Computed values

Compound & Space group & Case & Functional & Remark & Result \\
\hline
GeO$_6$Si$_2$ & C222, #21 & biaxially strained by -1% in the (001) plane & GGA-PBEsol & - & energy difference ΔE with respect to the unstrained lattice 1.200 meV atom⁻¹; average in-plane normal stress (+ tensile, − compressive) -1.147 GPa \\
ordered Sn$_{0.75}$Ge$_{0.25}$O$_2$ & Pmmm, #47 & - & GGA-PBE & doubtful: it includes the strain energy of another functional's geometry & E − E(Immm ordering) 19.42 meV atom⁻¹ \\
MnP-type PtSi & - & biaxially strained by -3% in the (001) plane & PET-OMat-S (machine-learned potential) & - & energy difference ΔE with respect to the unstrained lattice 25.42 meV atom⁻¹; average in-plane normal stress (+ tensile, − compressive) -8.673 GPa \\
MoNb & Cmmm, #65 & biaxially strained by +1.5% in the (100) plane & PET-OMat-S (machine-learned potential) & - & energy difference ΔE with respect to the unstrained lattice 8.040 meV atom⁻¹; average in-plane normal stress (+ tensile, − compressive) 5.021 GPa \\
SnCdSSe & Pm & +3% biaxial strain in the (001) plane, other dimensions held & optB88-vdW & - & electronic density of states near the Fermi level (within about 0.2 eV) 0.035 states/eV per atom \\
Pt$_2$Se$_6$Sn & P-3m1, #164 & uniaxially strained by +3% along [0001], zero transverse strain & r2SCAN meta-GGA & - & electronic density of states near the Fermi level (within about 0.2 eV) 0.119 states/eV per atom \\
ordered Ge$_{0.25}$Si$_{0.75}$O$_2$ & Cmmm, #65 & biaxially strained by -1.5% in the (001) plane & HSE06@PBE & - & computed VBM–CBM gap 6.14 eV \\
O$_4$TiV & Pmn2$_1$, #31 & - & SCAN & - & computed VBM–CBM gap 0.60 eV \\
Al$_2$In$_3$N$_6$Sc & Cm, #8 & [100], [010] shear strain component = +2.4% & GGA-PBEsol & - & mean NN distance 1.983 angstrom; min. In–1NN distance 2.100 angstrom; longest In–X distance (X = first-shell neighbor) 2.191 angstrom \\
S$_2$TeZn$_3$ & I-4m2, #119 & - & WC & without LO-TO splitting & ω$_{max}$(Γ) 313 cm-1 \\
B20 CoSi & P213 & +0.8% biaxial strain in the (111) plane & GFN1-xTB (tight binding) & - & lowest optical phonon frequency at Γ (imaginary shown as negative) 161.6 cm-1 \\
Hg2SeTe & P-4m2 & -3% uniaxial strain along [001] & GGA-PBE & - & energy difference ΔE with respect to the unstrained lattice 1.762 meV atom⁻¹; tension-positive uniaxial stress -0.527 GPa \\